Calculated properties

formula, space group, case, functional, remark, result
low-density amorphous structure of InGaZnO4 at 5.53 grams per cubic centimetre, -, "Zn atom (bonded to 4 O at 1.86 to 2.23 Å), quenched sample no. 5, free of defects", r2SCAN with semicore states, such values missed their lab check; a learned potential made the glass, ⁶⁷Zn NQCC (C_Q) 31.1 MHz
MoSi2, I4/mmm, "random distribution of B on the Si sublattice, concentration 9% on the silicon sublattice, 5.8 per 100 sites overall", r2SCAN on PBEsol geometries, -, "g(E_F), electronic density of states per atom at the Fermi level 0.26 states/(eV atom)"